HfIrCoIn (space group F-43m, no. 216) by HSE06 -> D(E) averaged from about 0.2 eV below to about 0.2 eV above E_F 0.257 states/eV per atom, degree of spin polarisation around E_F 82.03 %, maximum local spin moment 1.614 μ_B
SrAu2Cu(10-10) surface (space group R-3m, no. 166), t_film = 7.7 Å by PBEsol+D3(BJ) (remark: doubtful) -> D(E) averaged from about 0.2 eV below to about 0.2 eV above E_F 0.308 states/eV per atom
BaPd2Ga(10-10) surface (space group P6_3/mmc, no. 194), t_film = 3.8 Å by HSE06 -> D(E) averaged from about 0.2 eV below to about 0.2 eV above E_F 0.455 states/eV per atom
Ag3Al, (11-20) film, about 9 Å thick, with Mg for the outermost Ag by r2SCAN (remark: doubtful) -> D(E) averaged from about 0.2 eV below to about 0.2 eV above E_F 0.217 states/eV per atom
SrTl3, (111) film, about 8 Å thick, with Ba for the outermost Sr by PBEsol (remark: doubtful: the k-mesh, or the interpolation on it, may be too coarse) -> D(E) averaged from about 0.2 eV below to about 0.2 eV above E_F 0.717 states/eV per atom
Y3PtGa3Sn2 (space group P-62m, no. 189) by r2SCAN+SOC -> D(E) averaged from about 0.2 eV below to about 0.2 eV above E_F 0.425 states/eV per atom
BaIrNiSi2 (space group I-4m2), (100) surface, 6.0 Å film by HSE06 -> D(E) averaged from about 0.2 eV below to about 0.2 eV above E_F 0.331 states/eV per atom
RhPd5(101) surface (space group P4/mmm, no. 123), t_film = 10.6 Å by LDA (remark: doubtful) -> D(E) averaged from about 0.2 eV below to about 0.2 eV above E_F 2.168 states/eV per atom
TiPtSi2(010) surface (space group Pmn2_1, no. 31), t_film = 11.1 Å by r2SCAN+SOC -> D(E) averaged from about 0.2 eV below to about 0.2 eV above E_F 0.674 states/eV per atom
TaNb4CN4(110) surface (space group I4mm, no. 107), t_film = 4.4 Å by r2SCAN -> D(E) averaged from about 0.2 eV below to about 0.2 eV above E_F 0.485 states/eV per atom
ScSnO2(11-20) surface (space group R-3m, no. 166), t_film = 4.8 Å by r2SCAN -> D(E) averaged from about 0.2 eV below to about 0.2 eV above E_F 0.157 states/eV per atom
Y2Sc2CSb2 (space group I4/mmm), (100) surface, 8.9 Å film by PBEsol -> D(E) averaged from about 0.2 eV below to about 0.2 eV above E_F 0.877 states/eV per atom
Sn2Te2Se (space group R-3m), sheet, 1 layer by v2-sregTM (remark: doubtful: the k-mesh, or the interpolation on it, may be too coarse) -> D(E) averaged from about 0.2 eV below to about 0.2 eV above E_F 0.456 states/eV per atom
UCoP2(100) surface (space group P4/nmm, no. 129), t_film = 7.3 Å by optB86b-vdW -> D(E) averaged from about 0.2 eV below to about 0.2 eV above E_F 1.583 states/eV per atom, degree of spin polarisation around E_F 44.68 %, maximum local spin moment 1.246 μ_B
ZrNb3C3 (space group R3m) by r2SCAN+SOC -> D(E) averaged from about 0.2 eV below to about 0.2 eV above E_F 0.645 states/eV per atom
Pd2InGa (space group P4/mmm, no. 123) by r2SCAN -> D(E) averaged from about 0.2 eV below to about 0.2 eV above E_F 0.348 states/eV per atom, average electron speed at the Fermi level 8.664 10⁵ m/s